Simulation summary

Compound, Symmetry, Functional, Mn RMS displacement per axis at 298 K [Å], Fe RMS displacement per axis at 298 K [Å], Se RMS displacement per axis at 298 K [Å]
tetragonal MnFeSe₂ (manganese iron selenide), P4̄m2, r²SCAN+rVV10, 0.122, 0.120, 0.120